Calculated properties

formula	symmetry	case	method	remark	result
Al$_4$CoRh$_2$	No. 123	neutral argon interstitial defect, 28 atoms per supercell	r2SCAN+rVV10	-	density of states within about 0.4 eV of the Fermi level 0.344 states/eV per atom
L21 Cu$_2$InMn	-	(110) surface plane, slab thickness = 4.3 Å	PBEsol	-	magnetic moment 1.02 μB per atom
ordered Mg$_{0.125}$Zn$_{0.875}$S$_{0.5}$Se$_{0.5}$	No. 1	substitutional copper impurity at the zinc site (site 2 of 7), sublattice concentration 1/14	r²SCAN	-	lattice constant a 3.893 Å; lattice constant b 7.521 Å; lattice constant c 12.28 Å; mean distance from the doped site to its 4 nearest neighbours 2.364 Å; change in volume per atom -0.735 %
TiNb2Mo3	P4/mmm	(110) surface, 9.0 Å film	r²SCAN	-	surface energy 2.51 J/m²
RuRh7	Fm-3m	neutral Ru-on-Rh antisite (next to 12 Rh), 32-atom cell, Rh-rich	r²SCAN	-	formation energy -0.16 eV
Mg2Cr2O7	C2/m	(110) surface, 4.9 Å film	HSE06	doubtful: the run may have ended in a false, metastable or unconverged electronic or spin state	electron affinity 5.77 eV
Au$_2$F$_8$Mg	No. 14	substitutional bismuth impurity at the magnesium site, sublattice concentration 1/4	PBEsol	-	calculated widest gap near the Fermi level 1.317 eV; calculated gap between filled and empty levels 0.286 eV
Ba$_2$Bi$_2$Zn	No. 36	-	r²SCAN	-	formation energy -0.89 eV per atom
sanguite (KCuCl3)	P21/c	(001) surface, 8.6 Å film	PBEsol	not the ground state	work function 5.76 eV
AgCu3	P4/mmm	(110) surface, 9.5 Å film	HSE06	doubtful	work function 4.24 eV
Ir$_3$Ni	No. 123	(110) surface plane, slab thickness = 7.6 Å	vdW-DF-cx	-	density of states within about 0.2 eV of the Fermi level 1.594 states/eV per atom
Te$_8$TiWZr$_2$	No. 2	substitutional scandium impurity at the zirconium site, sublattice concentration 1/6	r2SCAN+rVV10	-	density of states within about 0.4 eV of the Fermi level 0.485 states/eV per atom